Formula; Space group; System; Method; Calculated band gap [eV]
HfNi2Sb (10-10); P63/mmc; 11.0 Å film; DFT-PBE; 0.00
ordered Hf0.75Zr0.25O2; Amm2; -; mBJ; 5.61
Cd2Zn2PbGeO8; Pmm2; -; DFT-PBE; 0.15
MgSn2O3; Cmc21; -; revPBE+D3(BJ); 1.08